Simulation summary

Crystal	Space group	Theory	Remark	Alloy formation enthalpy from the Pm-3m parent compounds MnPd$_3$ and AlPd$_3$ [meV per atom]
MnAl2Pd9	P-3m1	DFT-r2SCAN	doubtful: the cell and its end members may not have kept one structure	0.963